DFT results

r2SCAN run on TiPtCu2Zn (P21/m, #11) finished: reflectance (450 nm) = 50 %, reflectance (550 nm) = 53 %, reflectance (633 nm) = 58 %, reflectance (650 nm) = 58 %
r2SCAN run on Y4PtCu3 (Pmm2, #25) finished: reflectance (450 nm) = 43 %, reflectance (550 nm) = 53 %, reflectance (633 nm) = 62 %, reflectance (650 nm) = 63 %